Computed values

Neutral antisite mercury on the manganese sublattice (Hg_Mn) in HgMnO3 (space group Pm-3m) (40-atom host supercell, chemical potentials taken from the elemental phases) was studied in PBE (remark: doubtful), where its formation energy equals 8.04 eV.